Q: What does r²SCAN+rVV10 give for Bi2GaO5 (space group Cmc21) (remark: with spin-orbit coupling)?
A: The energy relative to competing phases is 105 meV/atom.

Task: estimate the DFT-HSE06 result for SiPF7 (space group P1).
Answer: computed smallest direct gap 7.79 eV